Simulation summary

Mg$_{4}$ZnCdO$_{6}$ in #6; r²SCAN (remark: doubtful: it includes the strain energy of another functional's geometry); energy of mixing from Mg2ZnO3 and Mg2CdO3 in the P2/m structure: 1.817 meV/atom